Simulation summary

We ran r2SCAN meta-GGA on the Mg_Zn-Hᵢ associate in monoclinic InGaZnO₄ (IGZO) (P2/m) (Ga and Zn ordered in rows, charge +1, C1 symmetry, atom: the defect's H, with 1 O as neighbours) and found that its Einstein wavenumber ν̃_E in the stiffest direction with the remaining atoms held fixed is 3548 1/cm, its Einstein-oscillator wavenumber ν̃_E for one atom vibrating along its second-stiffest axis in an otherwise rigid lattice is 839 1/cm and its lowest vibrational wavenumber from the single-atom partial Hessian (all other atoms frozen) is 641 1/cm.
When the Al_Si-B_Si associate in 4H-silicon carbide (4H polytype, charge -1, Cs symmetry, atom: the defect's B, with 3 C as neighbours) is calculated with r2SCAN meta-GGA, the Einstein wavenumber ν̃_E in the stiffest direction with the remaining atoms held fixed is 776 1/cm, the Einstein-oscillator wavenumber ν̃_E for one atom vibrating along its second-stiffest axis in an otherwise rigid lattice is 714 1/cm and the lowest vibrational wavenumber from the single-atom partial Hessian (all other atoms frozen) is 487 1/cm.
We ran r2SCAN meta-GGA on the Ba_Hf-Hᵢ associate in monoclinic hafnium dioxide (charge -1, C1 symmetry, atom: the defect's H, with 1 O, 1 Hf and 1 Ba as neighbours) and found that its Einstein wavenumber ν̃_E in the stiffest direction with the remaining atoms held fixed is 3446 1/cm, its Einstein-oscillator wavenumber ν̃_E for one atom vibrating along its second-stiffest axis in an otherwise rigid lattice is 913 1/cm and its lowest vibrational wavenumber from the single-atom partial Hessian (all other atoms frozen) is 603 1/cm.
We ran r2SCAN meta-GGA on the Fᵢ defect in wurtzite gallium(III) nitride (charge -1, C3v symmetry, atom: the defect's F, with 3 Ga and 6 N as neighbours) (remark: further local modes may be missing) and found that its Einstein wavenumber ν̃_E in the stiffest direction with the remaining atoms held fixed is 484 1/cm, its Einstein-oscillator wavenumber ν̃_E for one atom vibrating along its second-stiffest axis in an otherwise rigid lattice is 482 1/cm and its lowest vibrational wavenumber from the single-atom partial Hessian (all other atoms frozen) is 416 1/cm.
We ran r2SCAN meta-GGA on the Ge_Si-N_Si associate in diamond cubic silicon (charge +1, C3v symmetry, atom: the defect's N, with 3 Si and 1 Ge as neighbours) (remark: may depend on the cell's size and k-points) and found that its Einstein wavenumber ν̃_E in the stiffest direction with the remaining atoms held fixed is 473 1/cm, its Einstein-oscillator wavenumber ν̃_E for one atom vibrating along its second-stiffest axis in an otherwise rigid lattice is 468 1/cm and its lowest vibrational wavenumber from the single-atom partial Hessian (all other atoms frozen) is 344 1/cm.
We ran r2SCAN meta-GGA on the As_Si-Oᵢ associate in alpha-quartz silicon dioxide (charge +1, C1 symmetry, atom: the defect's O, with 1 O and 1 As as neighbours) and found that its Einstein wavenumber ν̃_E in the stiffest direction with the remaining atoms held fixed is 758 1/cm, its Einstein-oscillator wavenumber ν̃_E for one atom vibrating along its second-stiffest axis in an otherwise rigid lattice is 630 1/cm and its lowest vibrational wavenumber from the single-atom partial Hessian (all other atoms frozen) is 250 1/cm.
We ran r2SCAN meta-GGA on C on Si's site next to a vacancy of Si in β-Si3N4 (P63/m) (charge -4, C1 symmetry, atom: the defect's C, with 3 N as neighbours) (remark: the structure may be metastable in r2SCAN; further local modes may be missing) and found that its Einstein wavenumber ν̃_E in the stiffest direction with the remaining atoms held fixed is 1291 1/cm, its Einstein-oscillator wavenumber ν̃_E for one atom vibrating along its second-stiffest axis in an otherwise rigid lattice is 719 1/cm and its lowest vibrational wavenumber from the single-atom partial Hessian (all other atoms frozen) is 604 1/cm.
When the C_N defect in orthorhombic Si₂N₂O (disilicon dinitride oxide) (Cmc2₁) (charge +1, C1 symmetry, atom: the defect's C, with 3 Si as neighbours) is calculated with PBEsol at r²SCAN's lattice, the Einstein wavenumber ν̃_E in the stiffest direction with the remaining atoms held fixed is 869 1/cm.
We ran r2SCAN meta-GGA on C on Al's site in alpha-Al2O3 (R-3c) (charge 0, C3 symmetry, atom: the defect's C, with 3 O as neighbours) and found that its Einstein wavenumber ν̃_E in the stiffest direction with the remaining atoms held fixed is 934 1/cm, its Einstein-oscillator wavenumber ν̃_E for one atom vibrating along its second-stiffest axis in an otherwise rigid lattice is 932 1/cm and its lowest vibrational wavenumber from the single-atom partial Hessian (all other atoms frozen) is 581 1/cm.
When the Sn_Ga-Hᵢ associate in β-gallia (charge 0, at a 6-fold site of Ga, Cs symmetry, atom: the defect's H, with 2 Ga as neighbours) is calculated with r2SCAN meta-GGA, the Einstein wavenumber ν̃_E in the stiffest direction with the remaining atoms held fixed is 1659 1/cm, the Einstein-oscillator wavenumber ν̃_E for one atom vibrating along its second-stiffest axis in an otherwise rigid lattice is 1514 1/cm and the lowest vibrational wavenumber from the single-atom partial Hessian (all other atoms frozen) is 1019 1/cm.
We ran r2SCAN meta-GGA on C on Al's site in wurtzite AlN (P63mc) (charge -1, Cs symmetry, atom: the defect's C, with 3 N and 2 Al as neighbours) and found that its Einstein wavenumber ν̃_E in the stiffest direction with the remaining atoms held fixed is 711 1/cm, its Einstein-oscillator wavenumber ν̃_E for one atom vibrating along its second-stiffest axis in an otherwise rigid lattice is 641 1/cm and its lowest vibrational wavenumber from the single-atom partial Hessian (all other atoms frozen) is 594 1/cm.
We ran r2SCAN meta-GGA on C on O's site next to Nb on Zr's site in monoclinic ZrO2 (P21/c) (charge -1, at a 4-fold site of O, C1 symmetry, atom: the defect's C, with 1 Nb, 3 Zr and 3 O as neighbours) and found that its Einstein wavenumber ν̃_E in the stiffest direction with the remaining atoms held fixed is 827 1/cm, its Einstein-oscillator wavenumber ν̃_E for one atom vibrating along its second-stiffest axis in an otherwise rigid lattice is 598 1/cm and its lowest vibrational wavenumber from the single-atom partial Hessian (all other atoms frozen) is 551 1/cm.